Calculated properties

Y3NS2 (Immm) was studied in r2SCAN, where its volume per atom equals 18.9 Å³ per atom.

Y2TeS2 (P-3m1) was studied in r²SCAN+rVV10, where its electron mass m* in the basal (ab) plane equals 0.58 m_0 and its m_e*[001] equals 0.89 m_0.

Within r2SCAN, lanthanum gold arsenide (LaAu2As2) (Cmcm) is found to have an avg. Bader charge (La) of 1.61 e, an avg. Bader charge (Au) of -0.15 e and an avg. Bader charge (As) of -0.65 e.

Within r2SCAN, strontium platinum titanium oxide (Sr2PtTiO6) (P2_1/c) is found to have a formation energy per atom of -2.59 eV/atom.